Q: What does r2SCAN give for orthorhombic Nb4Sn2C [Pbam]?
A: The colour CIELAB (L*) is 77, the colour CIELAB (a*) is -2, the colour CIELAB (b*) is 3 and the colour CIELAB (C*) is 4.

Task: estimate the r²SCAN+rVV10 result for monoclinic ZrTi2Se6 [C2/m].
Answer: colour CIELAB (L*) 66, colour CIELAB (a*) 13, colour CIELAB (b*) 15 and colour CIELAB (C*) 19

Q: What does r2SCAN give for monoclinic AgAu7In2Bi2 [C2/m]?
A: The colour CIELAB (L*) is 92, the colour CIELAB (a*) is -2, the colour CIELAB (b*) is 7 and the colour CIELAB (C*) is 7.

Task: estimate the r2SCAN result for tetragonal MnPd4Pt4 [I4/mmm].
Answer: colour CIELAB (L*) 84, colour CIELAB (a*) 1, colour CIELAB (b*) 4 and colour CIELAB (C*) 4

Q: What does r2SCAN give for orthorhombic Cu3SiS4 [Pmn21]?
A: The colour CIELAB (L*) is 46, the colour CIELAB (a*) is 2, the colour CIELAB (b*) is -7 and the colour CIELAB (C*) is 8.

Task: estimate the r2SCAN result for Hf6NiTe2 [P-62m].
Answer: colour CIELAB (L*) 75, colour CIELAB (a*) 1, colour CIELAB (b*) 3 and colour CIELAB (C*) 3

Task: estimate the r2SCAN result for rhombohedral PdPt2Bi2 [R-3m].
Answer: colour CIELAB (L*) 84, colour CIELAB (a*) 0.00, colour CIELAB (b*) 8 and colour CIELAB (C*) 8

Q: What does r2SCAN give for tetragonal LaCr2C2 [I4/mmm]?
A: The colour CIELAB (L*) is 75, the colour CIELAB (a*) is 5, the colour CIELAB (b*) is 12 and the colour CIELAB (C*) is 13.

Q: What does r2SCAN give for tetragonal Pd5Au2In [I4/mmm]?
A: The colour CIELAB (L*) is 82, the colour CIELAB (a*) is 0.00, the colour CIELAB (b*) is 4 and the colour CIELAB (C*) is 5.

Task: estimate the r2SCAN result for tetragonal TiFePd2 [P4/mmm].
Answer: colour CIELAB (L*) 83, colour CIELAB (a*) -1, colour CIELAB (b*) -1 and colour CIELAB (C*) 2

Q: What does r²SCAN+rVV10 give for monoclinic Ba3Pd2Bi4 [C2/m]?
A: The colour CIELAB (L*) is 72, the colour CIELAB (a*) is -1, the colour CIELAB (b*) is 2 and the colour CIELAB (C*) is 2.

Q: What does r2SCAN give for hexagonal Nb4C2SbAs [P-6m2]?
A: The colour CIELAB (L*) is 79, the colour CIELAB (a*) is -1, the colour CIELAB (b*) is 5 and the colour CIELAB (C*) is 6.

Task: estimate the r2SCAN result for orthorhombic La2RhPdGe4 [Amm2].
Answer: colour CIELAB (L*) 73, colour CIELAB (a*) -1, colour CIELAB (b*) 3 and colour CIELAB (C*) 3

Task: estimate the r2SCAN result for Ca2IrCu2 [C2/c].
Answer: colour CIELAB (L*) 78, colour CIELAB (a*) -3, colour CIELAB (b*) 2 and colour CIELAB (C*) 4

Q: What does r2SCAN give for Sc6Rh7Al16 [Fm-3m]?
A: The colour CIELAB (L*) is 73, the colour CIELAB (a*) is -1, the colour CIELAB (b*) is 2 and the colour CIELAB (C*) is 2.

Task: estimate the r²SCAN+rVV10 result for rhombohedral Sr2RhP [R3m].
Answer: colour CIELAB (L*) 72, colour CIELAB (a*) 2, colour CIELAB (b*) 2 and colour CIELAB (C*) 2

Task: estimate the r2SCAN result for orthorhombic CaNi6Cu6 [Immm].
Answer: colour CIELAB (L*) 80, colour CIELAB (a*) 0.00, colour CIELAB (b*) 4 and colour CIELAB (C*) 4

Task: estimate the r2SCAN result for hexagonal Mg2Ni3Sn3 [P63/mcm].
Answer: colour CIELAB (L*) 83, colour CIELAB (a*) 1, colour CIELAB (b*) 6 and colour CIELAB (C*) 6

Q: What does r2SCAN give for Sc3RuAl2 [P4/mmm]?
A: The colour CIELAB (L*) is 79, the colour CIELAB (a*) is 1, the colour CIELAB (b*) is 3 and the colour CIELAB (C*) is 3.

Task: estimate the r2SCAN result for PdCu2Zn2 [Immm].
Answer: colour CIELAB (L*) 84, colour CIELAB (a*) 6, colour CIELAB (b*) 11 and colour CIELAB (C*) 12

Task: estimate the r2SCAN result for hexagonal SrPt3ZnB [P6/mmm].
Answer: colour CIELAB (L*) 79, colour CIELAB (a*) 4, colour CIELAB (b*) 2 and colour CIELAB (C*) 5

Task: estimate the r2SCAN result for orthorhombic NbRh6In5 [Cmmm].
Answer: colour CIELAB (L*) 79, colour CIELAB (a*) -1, colour CIELAB (b*) 1 and colour CIELAB (C*) 2

Task: estimate the r2SCAN result for monoclinic Cu2AgAu6 [C2/m].
Answer: colour CIELAB (L*) 83, colour CIELAB (a*) 4, colour CIELAB (b*) 14 and colour CIELAB (C*) 14

Task: estimate the r2SCAN result for tetragonal Ti3Mn2Ag [P4/mmm].
Answer: colour CIELAB (L*) 81, colour CIELAB (a*) -3, colour CIELAB (b*) 0.00 and colour CIELAB (C*) 3